Calculated properties

| Formula | Symmetry | Case | Theory | Remark | Result |
|---|---|---|---|---|---|
| Ga₄NiMn₃Lu₂ | C222 | - | HSE06 hybrid DFT | not the ground state | theoretical band gap 0.00 eV |
| γ-tellurium(IV) oxide | - | -3.6% [100] uniaxial strain | DFT (PBEsol) | - | energy relative to the unstrained cell 3.030 meV/atom; uniaxial stress, positive in tension -1.763 GPa |